Cd3SSeTe (P63mc), (10-10) surface, 7.5 Å film by HSE06 hybrid DFT => surface formation energy 0.22 J/m2
CeCoGeH (P4/nmm), (100) surface, 9.9 Å film by r2SCAN meta-GGA => surface formation energy 1.46 J/m2
YTaN₂O (Pmc2₁, No. 26), (010)-oriented surface, 12.2 Å film by HISS+SOC (remark: doubtful: it includes the strain energy of another functional's geometry) => surface formation energy 0.98 J/m2
PdGa (P213), (001) surface, 14.6 Å film by r2SCAN meta-GGA => surface formation energy 1.17 J/m2
SrMg₂Ag₄ (I4/mmm, No. 139), (100)-oriented surface, 7.2 Å film by r2SCAN meta-GGA => surface formation energy 0.95 J/m2
Cd2HgS2Te (Imm2), (010) surface, 12.9 Å film by Stillinger-Weber (force field) => surface formation energy 0.86 J/m2
Y2C (Fd-3m), (001) surface, 10.2 Å film by MACE-MPA-0 (machine-learned potential) => surface formation energy 0.86 J/m2
Mn₄CuAl₅ (P4/mmm, No. 123), (110)-oriented surface, 5.8 Å film by r2SCAN meta-GGA (remark: doubtful) => surface formation energy 1.62 J/m2